With DFT-r2SCAN, we obtain for an interstitial F atom in hexagonal Hf2GeN [P63/mmc, #194] a binding energy (BE) of one additional F atom of 2.21 eV, a partial atomic volume of a single added F atom of 9.5 Å³ and a ΔM_tot of the cell on adding one F atom of 0.00 μ_B.

With the study of doping limits (r²SCAN, against HSE06's band edges), we obtain for rhombohedral HgGa4Sb4Te [R3m, #160] an upper limit of the Fermi level under n-type doping, measured down from the CBM of -0.15 eV and a lowest Fermi level attainable by p-type doping, referenced to the VBM of 0.19 eV.

With DFT-r2SCAN, we obtain for orthorhombic Sc3CoGe2 [Pnma, #62] a ρ of 5.12 g/cm3, a decomposition energy (negative if stable) of 44 meV/atom, an energy of cohesion of 4.84 eV atom⁻¹ and a density of states at the Fermi level of 0.43 per eV per atom.

With r²SCAN+rVV10, we obtain for Y2Si2O7 [P21/m] a bulk elastic modulus of 118 GPa. Measurements on Y2Si2O7 (γ, P21/c) find a bulk modulus of 112 GPa (ceramic).

Calculations on the (113) surface plane of tetragonal La2Pd5Ge2 [P4/mmm, #123] with DFT-r2SCAN yield a work function φ of 3.78 eV.

Calculations on Cu2MgSiS4 [I-42m] with DFT-r2SCAN yield a ΔEf of -0.85 eV atom⁻¹.

With DFT-r2SCAN, we obtain for the (10-13) surface plane of hexagonal Cu2HfSn [P63/mmc, #194] a surface energy γ of 1.46 J m-2.

With DFT-r2SCAN, we obtain for MgCd3Te4 [Amm2] a ΔEf of -0.69 eV atom⁻¹.